Simulation summary

When WFeP2 (P63/mmc) is calculated with r2SCAN, the cell parameter a is 3.273 Å, the length of lattice vector c is 11.28 Å, the density is 9.575 g/cc and the ⟨d_NN⟩ is 2.308 Å.
When Al4Cu2Rh (Cmmm) is calculated with r2SCAN, the volume is 14 Å^3/atom.